crystal	symmetry	case	functional	result	measured
K3Au3Bi2	P63mc	-	HSE06	calculated band gap 1.44 eV	-
Co3PdN (cobalt palladium nitride)	Pm-3m	transition: Curie	PBE linear response, mean field	mean-field Curie temperature by linear response 1103 K	-
Cs2NiO3 (cesium nickel oxide)	Cmcm	-	r2SCAN	volume 21.9 Å³/atom	-
ordered Sc0.25Ga0.75N	Pm-3m	gap: HSE06, wavelength: 589, thickness: 500	r2SCAN with independent particles and HSE06's gap, where absorption reaches 1 per μm	photon energy at which absorption reaches 1 per μm 2.55 eV	-
CuFeF6 (copper iron fluoride)	R-3	transition: Curie	PBE+U linear response, mean field	mean-field Curie temperature by linear response 744 K	-
TaRe5B2 (tantalum rhenium boride)	Amm2	nonmagnetic calculation	PBE	volume 12.9 Å³/atom	-
Lu3BBi	Pm-3m	-	r2SCAN	volume 23.4 Å³/atom	-
Li4GeO5	P21	-	a learned potential, on a structure that the potential relaxed and DFT didn't	volume by a learned potential, on a structure that it relaxed and DFT didn't 10.10 Å³ per atom; formation energy by a learned potential, on a structure that it relaxed and DFT didn't -1.960 eV per atom; energy above rivals by a learned potential, on a structure that it relaxed and DFT didn't 100 meV per atom	-
NiFeO(AsO4)	C2/c	-	r2SCAN+U	density 4.77 g/cm³; energy above competing phases 14 meV/atom	-
LiTl2F3	Cmcm	-	HSEsol	calculated least direct gap 3.78 eV; density 8.10 g/cm³; energy above competing phases 107 meV/atom	-
TlAsO3	Pbcm	-	PBE	net magnetic moment 0.00 μB/atom	-
BeAl2S4	Pnma	-	r2SCANh	net magnetic moment 0.00 μB/atom	-
K2PbNi2(CN)4	I4/mmm	-	r2SCAN	density 3.57 g/cm³; energy above competing phases 117 meV/atom; cohesive energy 5.00 eV/atom; states at Fermi level 0.07 per eV per atom	-
RuBe3 intermetallic	P63/mmc	-	PBE	shear modulus 52 GPa; Young's modulus 142 GPa	-
inverse spinel CdIn2O4	Imma	-	r2SCAN	density 6.98 g/cm³; energy above competing phases 74 meV/atom; cohesive energy 4.09 eV/atom	CdIn2O4 (spinel, Fd-3m): density 6.92 g/cm³ (powder)
Na4Ni2Mn3O10	C2	-	PBE	largest atomic moment 2.42 μB; magnetisation 0.29 T; lead of parallel spins over the best other order -61.3 meV per magnetic atom	-